Within HISS+SOC, a ScAgTe2(001) slab (space group #113) (slab thickness = 18.2 Å) is found to have an ionization potential of 5.45 eV. Within HSE06, Fe5Ag2Pt2Ni (space group #25) (remark: doubtful: it includes the strain energy of another functional's geometry) is found to have an energy of formation of -0.11 eV per atom. Within r²SCAN, BaNiO2 (space group #152) is found to have a mean electron mass of 0.80 electron masses. A (111) film of DyAl3 (about 7 Å thick) was studied in LDA, where its density of states within about 0.2 eV of the Fermi level equals 3.497 states/eV per atom and its largest spin moment on one atom equals 4.761 μB. Within r²SCAN, Sc4MnCrCo6 (space group #12) (remark: doubtful: it includes the strain energy of another functional's geometry) is found to have an energy of formation of -0.17 eV per atom. Vac_{Cd}^{×} (site 4 of 4) in Cd4Hg2Se5Te (space group #8) (36 atoms per supercell, pure elements as reference) was studied in r²SCAN (remark: doubtful), where its defect formation energy equals 3.17 eV. Within r2SCAN+SOC, Ta_{Lu} in LuCo2Ge2 (space group #139) (1 of 5 replaced) is found to have a substitution energy of 2.76 eV. Within r2SCAN+rVV10, a TlMnSbI6(11-20) slab (space group #149) (slab thickness = 7.5 Å) (remark: doubtful: it includes the strain energy of another functional's geometry) is found to have a surface energy of 0.15 J/m².